First-principles data

NbS2, neutral Nb_S defect in a sheet, 36-atom cell | DFT (r2SCAN) | density of states within about 0.4 eV of the Fermi energy: 0.567 states/eV per atom
monoclinic ZrTiSi2 (P2_1/m) | DFT-PBEsol | density of states within about 0.4 eV of the Fermi energy: 0.358 states/eV per atom
hexagonal CaGa2GeTe (P6_3mc) | DFT-PBEsol | density of states within about 0.4 eV of the Fermi energy: 0.113 states/eV per atom
Co2HfSi2 (I4/mmm), Ru substituting for Co, 1 in 10 | DFT-PBEsol | density of states within about 0.4 eV of the Fermi energy: 0.531 states/eV per atom